* ordered Mg0.5Zn0.5O in #166, -1% biaxial strain in the (0001) plane: rigid-ion Morse (force field) energy relative to the unstrained cell 2.201 meV/atom, mean in-plane stress, positive in tension -3.861 GPa
* HfZrGeSiO8 in I-4, +1.5% uniaxial strain along [100]: PET-MAD-S 1.6+D3(BJ) (machine-learned potential) energy relative to the unstrained cell 2.207 meV/atom, uniaxial stress, positive in tension 4.735 GPa
* NbCo2Pt in #123, +2% uniaxial strain along [110], other dimensions held: PET-OMat-S (machine-learned potential) energy relative to the unstrained cell 6.382 meV/atom, uniaxial stress, positive in tension 7.350 GPa
* SiGe in Pmma, -3% biaxial strain in the (010) plane: AM05 energy relative to the unstrained cell 22.31 meV/atom, mean in-plane stress, positive in tension -5.498 GPa